DFT results

Crystal	Case	Theory	Remark	Ru-C distance in the transition state (breaking bond) [Å]	Magnitude of the transition state's imaginary frequency (rigid slab) [cm-1]	Net Bader charge on the adsorbate in the transition state [e]	Zero-point correction to the forward barrier [eV]
the reaction RuCl(CO)3* → RuCl(CO)2* + CO* on Ru(0001)	-	rev-vdW-DF2	an earlier saddle may be higher	3.02	73	-0.84	-0.01
reaction Ru(acac)2* → Ru(acac)* + acac* on Al-terminated RuAl(100)	acac: acetylacetonate	rev-vdW-DF2	-	3.15	59	-3.64	-0.01
reaction Ru(cyclo[CCHCHCHCHCH])(chd)* → Ru(chd)* + cyclo[CCHCHCHCHCH]* on Ru/Si-terminated CsCl-type RuSi(110)	chd: 1,3-cyclohexadiene	rev-vdW-DF2	-	2.48	76	-0.38	-0.03